Simulation summary

ordered Ga₀.₅Al₀.₅Sb (space group R3m, no. 160) by GLLB-SC -> computed ΔEg (smallest vertical gap minus band gap, GLLB-SC) 0.00 eV
CdAlSbTe (space group R3m, no. 160) by GLLB-SC -> computed ΔEg (smallest vertical gap minus band gap, GLLB-SC) 0.00 eV
Na₅AsSe₄Br₂ (space group Amm2, no. 38) by GLLB-SC -> computed ΔEg (smallest vertical gap minus band gap, GLLB-SC) 0.03 eV
Pb₂SnO₄ (space group P4₂/mbc, no. 135) by GLLB-SC -> computed ΔEg (smallest vertical gap minus band gap, GLLB-SC) 0.06 eV
monazite-type SrSeO₄ by GLLB-SC -> computed ΔEg (smallest vertical gap minus band gap, GLLB-SC) 0.02 eV